First-principles data

At the GAM level, the (10-10) surface plane of Ti₃MoRh₂ in #164 (3.8 Å film) shows a work function of 3.76 eV. At the mBEEF level, a neutral nitrogen monovacancy (V_N) in Ca₃GaN in #221 (35-atom cell) shows a density of states within about 0.4 eV of the Fermi level of 0.654 states/eV per atom.